Computed values

With PBEsol, we obtain for NaGe2 (P-3m1) an elastic constant C13 of 16.16 GPa, an elastic constant C33 of 33.75 GPa, an elastic constant C44 of 9.66 GPa, a Poisson's ratio (Hill average) of 0.284, a longitudinal speed of sound in a polycrystal of 3.762 km/s and a transverse speed of sound in a polycrystal of 2.066 km/s.